First-principles data

We ran HSE06 on Ti$_3$WMo$_2$B$_4$ in Amm2 and found that its density of states within about 0.4 eV of the Fermi level is 0.262 states/eV per atom. When ScHf$_3$Te$_8$ in C2/m is calculated with rVV10, the density of states within about 0.4 eV of the Fermi level is 0.287 states/eV per atom. When a neutral Si vacancy (9-fold site) in MgRh6Si4 in P-6m2 (33-atom cell) is calculated with HSE06, the density of states within about 0.4 eV of the Fermi level is 0.375 states/eV per atom. We ran OFR2 on Pt$_5$Cu$_7$ in P3m1 and found that its density of states within about 0.4 eV of the Fermi level is 0.536 states/eV per atom.